crystal; symmetry; case; functional; remark; result
orthorhombic HfO2; Pca2_1, no. 29; N_{O}, most favourable atomic arrangement for each defect charge; r2SCAN; "the supercell may bias an open shell's anisotropy; not checked against measurements"; "slope of the formation energy with tensile biaxial strain in the (001) plane (charge 0) -20 meV/%; slope of the formation energy with tensile strain under uniaxial stress along [100] (charge 0) -1 meV/%"
low-density amorphous InGaZnO4 (4.75 g/cm³); -; "O atom (neighbours Ga at 1.81 Å (which has 4 O), Zn at 1.99 Å (4 O), In at 2.04 Å (3 O); 2.85 Å from the defect) at an O vacancy holding one H (charge 0; as H on metal; the missing O was bonded to 2 In and 1 Ga; nearest metals Ga at 1.7 Å, In at 1.9 Å, Ga at 3.3 Å, In at 3.4 Å and Zn at 3.7 Å)"; LAK on r²SCAN geometries; "not checked against measurements; a learned potential made the glass; this form is never the stable one in HSE06"; "isotropic ¹⁷O hyperfine coupling -66.8 MHz; principal ¹⁷O hyperfine value (smallest in size) -52.2 MHz; principal ¹⁷O hyperfine value (middle in size) -52.7 MHz; principal ¹⁷O hyperfine value (largest in size) -95.6 MHz"